Computed values

With HSE12s, we obtain for the (110) surface of HfPd2Ag (P4/mmm) (4.8 Å film) (remark: doubtful) a work function of 4.11 eV.

With PET-OMat-S (machine-learned potential), we obtain for a lanthanum substitutional on hafnium in cubic Hf₃Zn₃N (Fd3̄m, no. 227) (1 in 12) a substitution energy of 1.57 eV.

Calculations on tetragonal In₆GaBi (P4/mmm, no. 123) with r2SCAN yield an energy of formation of 0.06 eV/atom.

With MACE-MPA-0 (machine-learned potential), we obtain for Zr4ZnIn (C2/m) a bulk modulus of 105 GPa.

With PBEsol, we obtain for the (100) surface plane of tetragonal Mg₂Sn₅ (P4/mbm, no. 127) (5.2 Å film) a surface energy of 0.56 J/m2.

With r2SCAN+rVV10, we obtain for a two-dimensional crystal of hexagonal molybdenum ditelluride (P6̄m2, no. 187) (4 layers) a mean distance to the nearest neighbour of 2.720 Å, a height between the outermost atoms of 25.56 Å and a mean spacing of the layers of 7.325 Å.

Calculations on Ti4Rh2Pt2Cu3AgAl4 (I-42m) with r2SCAN-L (remark: doubtful: it includes the strain energy of another functional's geometry) yield an energy of mixing from Ti2RhPtCu2Al2 and Ti2RhPtAg2Al2 in the P-4m2 structure of 7.217 meV/atom.

Calculations on a neutral selenium-site vacancy (site 6 of 7) in triclinic ordered WReS₀.₅Se₃.₅ (P1, no. 1) (24-atom cell, from the pure elements) with rVV10 yield a defect formation energy of 2.07 eV.

Calculations on Ag substituting for Bi in Zr6BiSb (Pm-3) (1 in 4) with r2SCAN yield a substitution energy of 0.96 eV.

With r2SCAN, we obtain for a lead substitutional on indium (site 1 of 3) in trigonal In₃Ga₃As₂Sb₄ (P3m1, no. 156) (1 in 9) a lattice constant a of 4.385 Å, a lattice constant c of 21.75 Å, a mean distance from the doped site to its 4 nearest neighbours of 2.897 Å and a change in volume per atom of 1.166 %.

Calculations on the (100) surface plane of orthorhombic SrPd₂Sb (Pnma, no. 62) (11.6 Å film) with r2SCAN yield a surface energy of 1.00 J/m2.

With HSE06, we obtain for a neutral O interstitial in Pd5Cu5B2 (F-43m) (24-atom cell, from the pure elements) (remark: doubtful: it includes the strain energy of another functional's geometry) a defect formation energy of 0.83 eV.

Calculations on a neutral Si vacancy (site 4 of 6) in Si3Ge2Sn (P1) (48-atom cell, from the pure elements) with r2SCAN (remark: doubtful: a label or description may not fit the structure that was computed) yield a defect formation energy of 1.59 eV.

With r2SCAN, we obtain for a zinc substitutional on copper (5-fold site) in orthorhombic LaCu₂SnSb (Cmme, no. 67) (1 in 12) a density of states within about 0.4 eV of the Fermi level of 0.227 states/eV per atom.

With optB86b-vdW, we obtain for the (100) surface plane of tetragonal LaScTiIr₂ (I4̄m2, no. 119) (4.3 Å film) a work function of 3.22 eV.

With HSE12s+SOC, we obtain for CsBiN (C2/m) a calculated band gap of 0.00 eV.

Calculations on Pb substituting for Zr in ZrS (P4/nmm) (1 in 16) with r2SCAN+SOC yield a substitution energy of 3.48 eV.

With HSE06, we obtain for a carbon substitutional on nitrogen in tetragonal zinc titanium nitride (I4̄2d, no. 122) (1 in 16) a lattice constant a of 4.597 Å, a lattice constant c of 9.145 Å, a mean distance from the doped site to its 4 nearest neighbours of 2.052 Å and a change in volume per atom of 0.799 %.

Calculations on the (010) surface of GaAl4PAs4 (Cm) (4.0 Å film) with r2SCAN yield an ionization energy of 5.92 eV.

With PBEsol, we obtain for the (110) surface plane of tetragonal aluminum niobate (I4₁md, no. 109) (9.1 Å film) a surface energy of 0.99 J/m2.

Calculations on cubic thallium hexafluorogermanate (Fm3̄m, no. 225) with PBEsol yield an energy of formation of -2.24 eV/atom.

Calculations on a (11-20) film of SrCaRhGa (about 11 Å thick (on the ordered crystal's own axes), with In for the outermost Ga) with BEEF-vdW yield a work function of 3.36 eV.

With PBEsol, we obtain for HfZr3Pd2 (P4mm) a density of states within about 0.2 eV of the Fermi level of 0.685 states/eV per atom, a shear modulus (Hill average) of 54.83 GPa, a Young's modulus (Hill average) of 145.4 GPa, an elastic constant C11 of 218.2 GPa, an elastic constant C12 of 99.59 GPa and an elastic constant C13 of 114.2 GPa.

With HSE06, we obtain for the (110) surface plane of orthorhombic Bi₃InTe₆ (Cmc2₁, no. 36) (9.6 Å film) a surface energy of -0.04 J/m2.

With r2SCAN, we obtain for a neutral nitrogen-site vacancy in monoclinic GaAl₄NAs₄ (Cm, no. 8) (50-atom cell) a net spin moment of the cell of 1 μB and a largest spin moment on one atom of 0.054 μB.

With TPSS, we obtain for CrSi2-type tantalum digermanide (remark: doubtful: it includes the strain energy of another functional's geometry) an energy of formation of -0.31 eV/atom.

With LDA, we obtain for cubic ordered ZrRhSb₀.₇₅As₀.₂₅ (P4̄3m, no. 215) a mean electron mass of 0.85 m_e.

Calculations on a vanadium substitutional on tin in dolomite-type BaB₂SnO₆ (1 in 4) with r2SCAN yield a calculated widest gap near the Fermi level of 1.512 eV and a calculated gap between filled and empty levels of 0.888 eV.

With HSE03, we obtain for neutral antisite germanium on the aluminum sublattice in trigonal La₃AgAl₃Ge₂ (P31m, no. 157) (27-atom cell) a density of states within about 0.4 eV of the Fermi level of 0.352 states/eV per atom.

Calculations on the (110) surface plane of cubic NiCuAl₂ (Fm3̄m, no. 225) (8.2 Å film) with LDA yield a work function of 4.91 eV.

With r2SCAN, we obtain for a neutral Pb vacancy (site 2 of 2) in Pb3SnTe4 (Cmmm) (32-atom cell, from the pure elements) a defect formation energy of 1.67 eV.

With WC, we obtain for a tantalum substitutional on hafnium in rhombohedral Hf₂V₃Fe (R3̄m, no. 166) (1 in 8) a density of states within about 0.4 eV of the Fermi level of 0.947 states/eV per atom.